Calculated properties

amorphous In-Zn oxide (In:Zn = 1:1), Zn atom (bonded to 4 O; 3.69 Å from the defect) at an O vacancy (charge 0; the missing O was bonded to 2 In and 3 Zn; nearest metals Zn at 1.7 Å, In at 2.0 Å, Zn at 2.2 Å, Zn at 2.6 Å and In at 2.6 Å)
functional: LAK on r2SCAN geometries
remark: such values missed their lab check; a learned potential made the glass
C_Q(⁶⁷Zn): 25.0 MHz